HSE06 ΔSCF on r2SCAN+rVV10 geometries predicts that a surface Hf atom (bonded to 6 O, and to Cl of the adsorbate; 1.4 Å below the adsorbate-free surface's top heavy atom) beside reacted MoOCl4 (split into Cl3MoO (on O) and Cl (on Hf)) on a-HfO$_{2}$ (6.7 OH/nm²) (surface coverage 0.84 nm⁻²) (remark: its lab check passed, but had no case like this; one small patch, and a learned potential made the glass; its calibration, in a metal, may not carry over; other products may be lower; less sure for a transition metal in a compound) has a Hf 4f7/2 binding energy (referenced to the vacuum level of the adsorbate-free surface, calibrated to one measured line) of 21.34 eV.